First-principles data

1. adsorbate-free Mo (110) facet, Mo atom (in C5MoO5; bonded to 5 C, and to 2 Mo of the surface) of the adsorbed product of the step Mo(CO)6 → Mo(CO)5* + CO*, adsorption density 0.89 nm⁻²: r2SCAN ΔSCF on r2SCAN+rVV10 geometries (remark: its lab check passed, but had no case like this; the product may have lower forms; less sure for a transition metal in a compound) molybdenum 3d5/2 electron binding energy below the Fermi level after calibration against a single experimental peak 227.79 eV, XPS chemical shift of Mo 3d5/2 from the substrate component -0.10 eV, initial-state part of BE(Mo 3d5/2) − BE(substrate Mo 3d5/2) -0.30 eV, relaxation contribution to the Mo 3d5/2 chemical shift with respect to the substrate peak 0.20 eV